- RbAsS₂ [#9]: r2SCAN meta-GGA net magnetic moment μ 0.00 μ_B/atom
- PdHoHS [#129]: r2SCAN meta-GGA (remark: 4f moments left out) net magnetic moment μ 0.00 μ_B/atom
- Na3SrNiGe [P4/nmm]: DFT (PBEsol) ΔH_f -0.26 eV/atom
- ZnNi [#141]: r2SCAN meta-GGA ΔH_f -0.16 eV/atom